At the GGA-PBEsol level, a LuAg4(101) slab [I4/m, tetragonal] (film 10.5 angstroms in thickness) shows a γ_surf of 1.5 J/m2.

According to optB86b-vdW, the (10-10) surface of RbTlI2 [R-3m] (8.7 Å film) (remark: doubtful: it includes the strain energy of another functional's geometry) has a γ_surf of 0.3 J/m2.

At the GGA-PBEsol level, the (11-20) surface of Zr4SnPN2 [P-6m2] (8.3 Å film) shows a γ_surf of 1.9 J/m2.

At the GGA-PBEsol level, the (010) surface of Mg6InBi5 [P-1] (6.5 Å film) shows a γ_surf of 0.5 J/m2.

At the PET-OMAD-S (machine-learned potential) level, a Hf3Zr3GaSb2(10-10) slab [P-62m, hexagonal] (film 6.5 angstroms in thickness) shows a γ_surf of 1.6 J/m2.

At the DFT-LDA level, a Co5Cu2(11-20) slab [R-3m, rhombohedral] (film 6.2 angstroms in thickness) (remark: doubtful: it includes the strain energy of another functional's geometry) shows a γ_surf of 3.1 J/m2.

According to HSE, a La2PtGa(010) slab [P2_1/m, monoclinic] (film 13.0 angstroms in thickness) (remark: doubtful: it includes the strain energy of another functional's geometry) has a γ_surf of 0.9 J/m2.

According to r²SCAN, an Y2Sc2CSb2(100) slab [I4/mmm, tetragonal] (film 11.1 angstroms in thickness) has a γ_surf of 1.1 J/m2.

At the r²SCAN level, the (001) surface of OsAl2 [I4/mmm] (12.4 Å film) shows a γ_surf of 2.1 J/m2.

At the DFT-LDA level, a TiPtGe2(110) slab [Pmc2_1, orthorhombic] (film 8.9 angstroms in thickness) (remark: doubtful: it includes the strain energy of another functional's geometry) shows a γ_surf of 1.2 J/m2.

According to DFT-LDA, the (100) surface of ZrMo4 [I4/m] (14.3 Å film) (remark: doubtful: it includes the strain energy of another functional's geometry) has a γ_surf of 2.9 J/m2.

At the r²SCAN level, a RuNiGeSi(100) slab [P2_1, monoclinic] (film 13.9 angstroms in thickness) shows a γ_surf of 2.1 J/m2.